Computed values

AgGdS$_2$ [R-3m, no. 166] | r2SCAN | bulk modulus: 70 GPa
O$_3$PbRu [Pnma, no. 62], under 4 GPa | PBEsol+DMFT | largest lasting moment of a d shell in the paramagnet: 0.807 μB | largest instantaneous moment of a d shell: 1.673 μB | mass enhancement of the quasiparticles: 1.862
wurtzite OZn, (10-10) biaxial strain, ε = -1.2% | LDA (VWN) | theoretical smallest direct gap: 0.726 eV [experiment: unstrained OZn (wurtzite, P63mc): band gap 3.37 eV (bulk)]
Co$_3$RhRu [R3m, no. 160] | PBEsol | formation energy: 0.13 eV per atom
CrMn$_3$Mo$_4$ [P4/mmm, no. 123] | r2SCAN (remark: doubtful) | net magnetic moment: 0.59 μB per atom
Fe2PtAu3Ir2 [Pmmm] | r2SCAN | density of states within about 0.2 eV of the Fermi level: 0.689 states/eV per atom | spin polarisation near the Fermi level: -51.91 % | largest spin moment on one atom: 3.467 μB
CsNa$_2$SSe$_3$Ta [Cm, no. 8] | HSE06 | lattice constant a: 9.293 Å | lattice constant b: 10.76 Å | lattice constant c: 6.898 Å | density: 3.977 g/cm³ | mean distance to the nearest neighbour: 2.624 Å | β of the conventional cell: 130.4 °
CoNiSi$_2$Zr [F222, no. 22], using the CoPdZrSi$_2$ cell parameters | r²SCAN+rVV10 | density of states within about 0.4 eV of the Fermi level: 0.468 states/eV per atom | spin polarisation near the Fermi level: -2.69 % | largest spin moment on one atom: 1.035 μB
TlInAl2Po4 [I422] | PET-MAD-S 1.6 (machine-learned potential) | volume: 34.5 Å³ per atom
TlInSn2Bi2 [P1] | HSE06 | theoretical band gap: 0.00 eV
IrLa$_4$O$_7$ [C2/m, no. 12], -4.5% [010] uniaxial strain, lateral dimensions fixed | BEEF-vdW | density of states within about 0.4 eV of the Fermi level: 0.126 states/eV per atom
In3ScO6 [R-3] | LAK | volume: 13.2 Å³ per atom